Q: What does GGA-PBE give for Sb2InP3 (space group P-6m2)?
A: The E_f is 0.2 eV per atom.

Q: What does GGA-PBE give for the (110) facet of chalcopyrite magnesium silicon nitride (8.2 Å film)?
A: The ionization energy is 5.3 eV.

Task: estimate the GGA-PBE result for the (11-20) facet of CoAuSi4 (space group R-3m) (5.9 Å film).
Answer: work function 4.8 eV

Q: What does SevenNet-0 (machine-learned potential) give for a neutral Ti-site vacancy (V(Ti)) (site 2 of 2) in ordered Hf0.5Ti0.5N (space group P2/m) (24-atom cell, from the pure elements)?
A: The defect formation enthalpy ΔHf is 3.0 eV.

Q: What does HSE06@PBE give for the (100) facet of Cd2ZnTe3 (space group Imm2) (6.7 Å film)?
A: The theoretical minimum direct band gap is 2.287 eV.

Q: What does GGA-PBE give for Mg substituting for Al (Mg(Al)) in Al3V2As3 (space group R32) (16.7% Mg)?
A: The N(E) within ~0.4 eV of EF is 0.588 states/eV per atom, the degree of spin polarisation around EF is -4.47 %, the total spin moment per cell is 5.198 μB and the max. atomic spin moment ms is 1.250 μB.

Q: What does GGA-PBE give for SnGeC2Si8 (space group Cm)?
A: The theoretical electronic band gap is 0.0 eV.

Task: estimate the GGA-PBEsol result for a (111) surface slab of TiPt3 (about 9 Å thick).
Answer: N(E) within ~0.2 eV of EF 0.495 states/eV per atom